{"compound": "Si(111) covered by 1 ML Cl (one per top Si atom)", "system": "etch step F(g) → F (on its neighbour Si), with the surface's Si-Si parted (the first reaction of F• near the Si-Si back bond of (*Si)2SiCl2; once the site has reacted with 1 Cl2), 1.15 nm² surface cell", "method": "r2SCAN+rVV10", "remark": "an adsorbed atom starts beneath the surface; includes the strain of a crowded layer", "product-state length of the new Si-F bond [angstrom]": 1.61}
{"compound": "β-Si3N4(0001) with 6.0 NH2 and 6.0 NH per nm²", "system": "etch step (*N)2(*NH)SiF + HF(g) → (*N)2SiF2···*NH2 (HF adding across the Si-N back bond (to *NH); biaxially strained by -2%), 1.44 nm² cell", "method": "r2SCAN+rVV10", "final-state length of the newly formed Si–F bond [angstrom]": 1.70, "final-state length of the newly formed N–H bond [angstrom]": 1.05}
{"compound": "Si0.5Ge0.5(100)-(2×1), with one F on each dimer atom", "system": "etch step (*Ge)(*GeF)(*Si)SiF + HF(g) → (*GeF)(*Si)SiF2 + *GeH (HF breaking the Si-Ge back bond), at the Si that starts bonded to F at 1.59, Si at 2.35, Ge at 2.39 and Ge at 2.47 Å, whose 2.39 Å bond breaks, 1.22 nm² cell", "method": "r2SCAN+rVV10", "remark": "one random arrangement of the alloy", "final-state length of the newly formed Si–F bond [angstrom]": 1.59, "final-state length of the newly formed Ge–H bond [angstrom]": 1.53}
{"compound": "α-cristobalite SiO2(101) with 4.9 Q3 silanols per nm²", "system": "etch step (*O)3Si(OH) + HF(g) + NH3(g) → (*O)3SiF + H2O(g) + NH3(g) (HF replacing OH, with NH3 as the proton's relay), 1.63 nm² surface cell", "method": "r2SCAN+rVV10", "product-state length of the new Si-F bond [angstrom]": 1.57}